amorphous phase of InGaZnO4 (3 K/ps quench), O atom (bonded to 1 In and 2 Ga at 1.83 to 2.14 Å), defect-free, melt-quenched sample 4 by HSE06 on r²SCAN geometries (remark: such values missed their lab check; a learned potential made the glass) => C_Q(¹⁷O) 6.39 MHz